K$_2$La$_2$Zr$_3$O$_{10}$ (I4/mmm)
functional: GGA-PBE
formation enthalpy: -3.1 eV/atom

6H-SiC, P63mc symmetry prior to optimization
functional: GW (G0W0 from PBE)
calculated energy band gap: 2.9 eV
expt.: band gap 2.86 eV (6H, 298 K, indirect)